First-principles data

[HSEsol] Rh6Sc2B (1 1 1) surface (space group Fm-3m), film thickness 13.7 Å (remark: doubtful: it includes the strain energy of another functional's geometry): surface energy = 2.48 J/m2
[GGA-PBEsol] BaV2CoO8 (space group P-3), (10-10) surface, 4.5 Å film: surface energy = 0.46 J/m2
[HSE06] MnWTa2 (1 0 0) surface (space group Pmma), film thickness 8.9 Å (remark: doubtful: it includes the strain energy of another functional's geometry): surface energy = 3.28 J/m2
[HSE06] Zn2AuMg (1 0 0) surface (space group I-4m2), film thickness 10.1 Å (remark: doubtful: it includes the strain energy of another functional's geometry): surface energy = 0.96 J/m2